Calculated properties

compound  space group  system  method  remark  result
reaction Mo(HN(CH3)2)(N(CH3)2)2(NH)* → Mo(N(CH3)2)2(NH)* + HN(CH3)2* on Mo/N-terminated β-Mo2N(001)  -  -  harmonic transition-state theory on optB88-vdW//rev-vdW-DF2  the same calculation in rev-vdW-DF2 missed its lab check on barriers; the barrier may be too low, as DFT didn't follow the whole path  log10 of the forward rate constant in s⁻¹ at 200 °C 5.8; log10 of the forward rate constant in s⁻¹ at 300 °C 7.4; log10 of the forward rate constant in s⁻¹ at 400 °C 8.4; log10(k_rev/s⁻¹) at 300 °C, per site at unit coverages 3.9
GaAs  F-43m  fully relaxed (111)[11-2] shear deformation  HSE06 on r²SCAN geometries  on a coarse k-mesh that may miss the band edges  energy gap E_g at the strain of maximum r2SCAN stress 0.00 eV